Q: What does PET-OMat-S (machine-learned potential) give for NbSSe [P-3m1, trigonal] (P-3m1 order with 15% unlike pairs) (remark: doubtful: it includes the strain energy of another functional's geometry)?
A: The ΔE relative to the P-6m2 ordered structure (30% unlike pairs) is 1.543 meV per atom.

Task: estimate the vdW-DF-C09 result for ordered GaTe0.5Se0.5 [P-3m1, trigonal] (P-3m1 order with 10% unlike pairs) (remark: doubtful: it includes the strain energy of another functional's geometry).
Answer: ΔE relative to the P-6m2 ordered structure (30% unlike pairs) -0.019 meV per atom

Task: estimate the PBE+D3(BJ) result for NbSeTe [P-6m2] (P-6m2 order with 5% unlike pairs).
Answer: ΔE relative to the P-6m2 ordered structure (30% unlike pairs) 2.517 meV per atom

Q: What does DFT-r2SCAN give for NbSTe [P-6m2, hexagonal] (P-6m2 order with 5% unlike pairs) (remark: doubtful: it includes the strain energy of another functional's geometry)?
A: The ΔE relative to the P-6m2 ordered structure (30% unlike pairs) is -16.46 meV per atom.